Calculated properties

HSE06 run on aluminium tetraoxycarbide (Al4CO4) (Cmc21, no. 36), Al-site Li (site 2 of 3), 1 in 24 finished: theoretical largest Eg near the Fermi energy = 3.743 eV, theoretical energy of the lowest unoccupied state relative to the highest occupied state = 1.252 eV
PBEsol run on Sr2Au3Sn4Ge (strontium gold tin germanide) (P-4m2, no. 115), neutral Au self-interstitial, 30-atom cell finished: N(E) within ~0.4 eV of EF = 0.340 states/eV per atom
HSE06 run on BaPb5HfO8 (barium lead hafnium oxide) (Immm, no. 71) finished: heat of formation = -1.66 eV/atom
PET-OMat-S (machine-learned potential) run on Ni3AgCu4 intermetallic (Pmm2, no. 25), neutral Ni vacancy (next to 6 Cu and 6 Ni), 32-atom cell, from the pure elements finished: energy of formation = 1.50 eV
r2SCAN run on tungsten hemiboride (W2B) (I4/mcm, no. 140), W-site As, 1 in 16 finished: cell parameter a = 5.590 angstrom, unit-cell edge length c = 4.708 angstrom, ⟨dNN⟩ (dopant site, 15-fold coordination) = 2.784 angstrom, relative change in volume per atom = -0.057 %
DD-RSH-CAM run on BaSrGeSe4 (P21/m), Bi substituting for Ge, 1 in 4 finished: theoretical largest Eg near the Fermi energy = 1.179 eV, theoretical energy of the lowest unoccupied state relative to the highest occupied state = 1.079 eV, M_tot per cell = 1 Bohr magnetons, largest on-site spin moment = 0.227 Bohr magnetons
PET-OMat-S (machine-learned potential) run on CaLa2As2 (calcium lanthanum arsenide) (P4/mbm, no. 127) finished: bulk modulus = 53 GPa
PBEsol run on Cs3PtO4 (I4/mmm), (100) surface, 10.1 Å film finished: N(E) within ~0.2 eV of EF = 1.443 states/eV per atom
vdW-DF3-opt2 run on YSc2Pd3 intermetallic (P4/mmm, no. 123), (101) face, 9.4 Å film finished: N(E) within ~0.2 eV of EF = 0.701 states/eV per atom
r2SCAN run on Ti4NiZn (P4/mmm), (110) surface, 4.2 Å film finished: N(E) within ~0.2 eV of EF = 1.253 states/eV per atom
HSE06 run on RuCoCu (P-3m1), (10-10) surface, 4.5 Å film finished: theoretical E_gap = 0.00 eV
PET-OMat-S (machine-learned potential) run on SrPd4Bi2 intermetallic (I4/mcm, no. 140) finished: bulk modulus = 80 GPa
r2SCAN run on RbLiBr2 (rubidium lithium bromide) (P4/nmm, no. 129), (001) face, 9.6 Å film finished: surface energy σ = 0.11 J m-2
PET-MAD-S 1.6 (machine-learned potential) run on AgAl3 intermetallic (Pmmn, no. 59), (010) face, 6.0 Å film finished: surface energy σ = 1.12 J m-2
r²SCAN+SOC run on Y5IrZn4 intermetallic (P4/mmm, no. 123), neutral Zn-on-Y antisite (site 3 of 3), 40-atom cell finished: N(E) within ~0.4 eV of EF = 0.664 states/eV per atom
HSE06 run on Cd3HgSe4 (Cm) finished: direction-averaged hole mass mh (harmonic mean) = 0.194 m_0
r2SCAN run on Ti3Mo3Al2 intermetallic (R32, no. 155), (10-10) face, 8.1 Å film finished: work function Φ = 3.96 eV
PBEsol run on bismuth oxyselenide (Bi2O2Se) (I4/mmm, no. 139), Bi-site In, 1 in 10 finished: substitution energy = 0.02 eV
SevenNet-0 (machine-learned potential) run on Zr3O (zirconium oxide) (R-3c, no. 167), (10-10) face, 8.1 Å film finished: surface energy σ = 1.56 J m-2
HSE06 run on AuCu5Sn3Bi3 intermetallic (P3m1, no. 156), neutral Au-on-Cu antisite (site 1 of 5), 36-atom cell, from the pure elements (remark: doubtful: it includes the strain energy of another functional's geometry) finished: energy of formation = -0.20 eV
HISS run on L12 Ni3Pt (Pm-3m, no. 221), Ni-site Pd, 1 in 24 (remark: doubtful: the cells may be in different spin or electronic states, so their differences needn't come from the stated change) finished: N(E) within ~0.4 eV of EF = 0.301 states/eV per atom, spin polarization ratio near the Fermi energy = -21.92 %, M_tot per cell = 22.54 Bohr magnetons, largest on-site spin moment = 0.991 Bohr magnetons
r2SCAN run on copper(I) tetracyanoborate (CuBC4N4) (P-43m, no. 215), N-site Ga, 1 in 16 finished: theoretical largest Eg near the Fermi energy = 1.769 eV, theoretical energy of the lowest unoccupied state relative to the highest occupied state = 1.769 eV
r2SCAN run on magnesium ditelluride (MgTe2) (Pnnm, no. 58), (010) face, 7.0 Å film finished: IP = 5.09 eV
LDA run on Cd5STe4 (Cm, no. 8), neutral Cd vacancy (site 3 of 5), 30-atom cell (remark: doubtful) finished: M_tot per cell = 0.118 Bohr magnetons, largest on-site spin moment = 0.034 Bohr magnetons
r2SCAN run on scandium(III) bromide (ScBr3), Br-site Te in a sheet, 1 in 24 finished: IP = 6.66 eV
HSE06 run on YMn3Ga4O12 (yttrium manganese gallium oxide) (Im-3, no. 204) (remark: not the ground state) finished: net spin moment = 0.60 μ_B/atom
PBEsol run on La2Ru2Al (Immm), neutral La-on-Al antisite, 35-atom cell finished: N(E) within ~0.4 eV of EF = 0.680 states/eV per atom
r²SCAN+rVV10 run on RhCo3Sb12 (R-3), Pb substituting for Sb (next to 1 Co, 1 Rh and 2 Sb), 1 in 24 (remark: doubtful: it includes the strain energy of another functional's geometry) finished: substitution energy = 0.87 eV
PBEsol run on caesium uranate (Cs2UO4) (Cmmm, no. 65), neutral U vacancy, 28-atom cell (remark: doubtful: a label or description may not fit the structure that was computed) finished: average outward movement of the atoms coordinating the defect site = 0.781 angstrom
PBEsol+DMFT run on Fe5Ni6Cu (Cmmm), (010) surface, 5.3 Å film finished: long-time d-shell moment in the paramagnet (maximum over sites) = 2.744 Bohr magnetons, largest instantaneous d-electron local moment = 2.869 Bohr magnetons
PBEsol run on TiTaWRu intermetallic (P4mm, no. 99), (110) face, 4.4 Å film finished: N(E) within ~0.2 eV of EF = 1.234 states/eV per atom
PBEsol run on ThCr2Si2-type Co2SmSi2 finished: cell parameter a = 3.856 angstrom, unit-cell edge length c = 9.918 angstrom, mass density = 7.307 g/cm³, mean NN distance = 2.408 angstrom, minimum interatomic distance = 2.253 angstrom